Simulation summary

compound & space group & functional & E_form [eV/atom] \\
\hline
Ti4WRu3 & P4/mmm & PET-MAD-S 1.6 (machine-learned potential) & -0.64 \\